DFT results

| Formula | Space group | Case | Theory | Remark | Result | experiment |
|---|---|---|---|---|---|---|
| orthorhombic RuSi2 | Cmce | - | r2SCAN | - | formation energy -0.6 eV/atom | RuSi2 (phase not stated): formation enthalpy = -16 kcal/mol (298 K) |
| rhombohedral ordered K0.5Na0.5Cl | R-3m | - | the RPA on the volume (on PBEsol's orbitals) | - | volume by the RPA 26.22 Å³ per atom | - |
| monoclinic ThFeAl | C2/m | - | r2SCAN | - | density 8.79 g/cm³; energy above competing phases 54 meV/atom; cohesive energy 4.94 eV/atom; states at Fermi level 0.63 per eV per atom | - |
| orthorhombic neodymium ferrite | Pnma | - | r²SCAN+U | - | bulk modulus 184 GPa | - |
| orthorhombic CoSn2O5 | Cmcm | - | r²SCAN+U | - | magnetic moment 0.0 μB/atom | - |
| tetragonal NbZn2Ga | P4/mmm | - | r2SCAN | - | magnetic moment 0.0 μB/atom | - |
| orthorhombic Y2SeS2 | Pnma | - | r2SCAN | - | density 4.69 g/cm³; energy above competing phases 35 meV/atom; cohesive energy 5.64 eV/atom | - |
| half-Heusler VRuSb | F-43m | (331) surface | r2SCAN | may be polar | surface energy 1.8 J/m2 | - |
| tetragonal Ta4NbGeB2 | I4/mcm | - | r2SCAN | - | volume 14 Å³/atom | - |
| ZnCrO(PO4) | C2/c | - | r²SCAN+U | - | volume 11 Å³/atom | - |
| tetragonal AgZn2InTe4 | I-4 | - | G0W0 with spin-orbit coupling | - | calculated band gap 1.2 eV | - |
| (001)-oriented orthorhombic dipotassium triselenide surface | Cmc21 | - | r2SCAN | perhaps lowered by a distortion | surface energy 0.3 J/m2 | - |